VGe2 (P6222): calculated and measured properties

Lattice constant c
- calculated, GGA-PBEsol: 6.557 Å
- calculated, r²SCAN: 6.563 Å
- measured: 6.634 Å (C40 (CrSi2 type), metastable, synthesized at high pressure, X-ray powder diffraction)

Lattice constant a
- calculated, GGA-PBEsol: 4.758 Å
- calculated, r²SCAN: 4.778 Å
- measured: 4.806 Å (C40 (CrSi2 type), metastable, synthesized at high pressure, X-ray powder diffraction)